Simulation summary

We ran r²SCAN on HSE06 geometries on the hydrogen–zirconium complex (H_i–Zr_Al) in alpha-Al2O3 (charge -2, spin 1, about C3 symmetry, nucleus: Al with 6 O at 1.84 to 1.98 Å, 4.77 Å from the atom with the most spin, mean of 3 alike) (remark: the sign means little, as η is near 1) and found that its ²⁷Al CQ is 2.21 MHz. When K on Al's site in wurtzite AlN in P63mc (charge +1, spin 3/2, about C3v symmetry, nucleus: Al with 4 N at 1.88 to 1.90 Å, 3.25 Å from the atom with the most spin, mean of 3 alike) is calculated with DD-PBE0 on HSE06 geometries (remark: a state with opposed spins is lower; the ground state is unsure), the ²⁷Al CQ is 1.80 MHz and the site spin magnetisation (Voronoi-cell integration) is -0.001 electrons.